| formula | symmetry | case | method | result |
|---|---|---|---|---|
| Mo2Sn3Si | Fmm2 | - | HSE06 hybrid DFT | lowest ω_opt(Γ) (< 0 if imaginary) 114.8 cm^-1 |
| ordered Mg0.5Cd0.5Se0.5S0.5 | Pmm2 | -2.25% biaxial strain in the (001) plane | HSE03 | lowest ω_opt(Γ) (< 0 if imaginary) 29.22 cm^-1 |
| CaBi2SnO6 | R3 | +1% uniaxial strain along [11-20], other dimensions held | DFT (PBEsol) | lowest ω_opt(Γ) (< 0 if imaginary) 71.96 cm^-1; relative permittivity εr (electronic contribution, averaged over directions) 5.635; direction-averaged n(0) 2.374 |
| ordered ZnS0.4Se0.4Te0.2 | R3m | +3% biaxial strain in the (10-10) plane, other dimensions held | DFT (PBEsol) | lowest ω_opt(Γ) (< 0 if imaginary) 35.93 cm^-1 |
| LiMoOsAl | F-43m | -1.2% biaxial strain in the (001) plane | HSE06 hybrid DFT | lowest ω_opt(Γ) (< 0 if imaginary) 177.8 cm^-1 |
| Be2Hg2ZnS5 | I-4m2 | -1.2% uniaxial strain along [110] | DFT (PBEsol) | lowest ω_opt(Γ) (< 0 if imaginary) 23.55 cm^-1 |
| full-Heusler Ba2AuSb | - | - | r2SCAN meta-GGA | lowest ω_opt(Γ) (< 0 if imaginary) 40.16 cm^-1; directionally averaged lattice thermal conductivity κL at 300 K 0.603 W/(m·K); lattice thermal conductivity (κxx + κyy + κzz)/3 at 300 K with one isotope per element 0.603 W/(m·K) |
| ordered Mg0.25Hg0.25Zn0.5Te | P-4m2 | - | PBEsol+D3 | lowest ω_opt(Γ) (< 0 if imaginary) 19.96 cm^-1 |
| VMnIrNi | Pmmm | +2% uniaxial strain along [100], other dimensions held | MACE-MPA-0 (machine-learned potential) | lowest ω_opt(Γ) (< 0 if imaginary) 141.9 cm^-1 |
| Ca2PbI6 | C2/m | - | rVV10 | lowest ω_opt(Γ) (< 0 if imaginary) 22.42 cm^-1 |
| AuCu6Ge | P-6m2 | - | MACE-MPA-0 (machine-learned potential) | lowest ω_opt(Γ) (< 0 if imaginary) 80.10 cm^-1 |
| CsMg2Cd2P3 | R-3m | - | HSE06 hybrid DFT | lowest ω_opt(Γ) (< 0 if imaginary) 50.46 cm^-1 |
| LiRhIn2 | Fm-3m | - | WC | lowest ω_opt(Γ) (< 0 if imaginary) 138.7 cm^-1 |
| ordered Si0.75Ge0.25O2 | Pmmm | - | HSE06 hybrid DFT | lowest ω_opt(Γ) (< 0 if imaginary) 203.1 cm^-1 |
| zinc-blende Si0.5Ge0.5 | - | -1.2% biaxial strain in the (110) plane | GFN1-xTB (tight binding) | lowest ω_opt(Γ) (< 0 if imaginary) 336.7 cm^-1 |
| Ga7P3As2Sb2 | R3m | +3.6% shear strain between [11-20] and [0001] | DFT (PBEsol) | lowest ω_opt(Γ) (< 0 if imaginary) 30.58 cm^-1 |
| ScZr2Al | P4/mmm | - | SevenNet-l3i5 (machine-learned potential) | lowest ω_opt(Γ) (< 0 if imaginary) 122.2 cm^-1 |
| ZrIrLiAl | F-43m | on the lattice of ZrIrCuAl | r2SCAN meta-GGA | lowest ω_opt(Γ) (< 0 if imaginary) 152.7 cm^-1 |
| ordered In0.5Al0.5Te | I4/mcm | - | DFT (PBEsol) | lowest ω_opt(Γ) (< 0 if imaginary) -35.23 cm^-1 |
| RbZnAs | P63/mmc | on the lattice of KZnAs | DFT (PBEsol) | lowest ω_opt(Γ) (< 0 if imaginary) 55.99 cm^-1 |
| Ru2CuAl3 | P4/mmm | - | DFT (PBEsol) | lowest ω_opt(Γ) (< 0 if imaginary) 118.1 cm^-1; e-ph resistivity at 300 K (I ∥ ab) 7.281 μΩ cm; phonon-limited resistivity along the c axis at 300 K 13.01 μΩ cm; electron mean free path at 300 K 16.23 nm |
| InCu2Sb | R-3m | - | r2SCAN meta-GGA | lowest ω_opt(Γ) (< 0 if imaginary) 87.31 cm^-1 |
| ordered Hg0.25Cd0.75Te | I-42m | - | PET-OMAD-S (machine-learned potential) | lowest ω_opt(Γ) (< 0 if imaginary) 25.53 cm^-1 |
| α-Ti | - | +1.2% biaxial strain in the (10-10) plane | GFN1-xTB (tight binding) | lowest ω_opt(Γ) (< 0 if imaginary) 148.5 cm^-1 |